DFT results

Task: estimate the DFT-PBE result for ZrNbMoC2 in R3m, rhombohedral.
Answer: density of states within about 0.2 eV of the Fermi level 0.298 states/eV per atom

Task: estimate the DFT-PBEsol result for Ti2HfCN2 in I4/mmm, tetragonal.
Answer: density of states within about 0.2 eV of the Fermi level 0.364 states/eV per atom, shear modulus (Hill average) 197.5 GPa, Young's modulus (Hill average) 478.6 GPa, elastic constant C11 505.3 GPa, elastic constant C12 176.8 GPa and elastic constant C13 120.0 GPa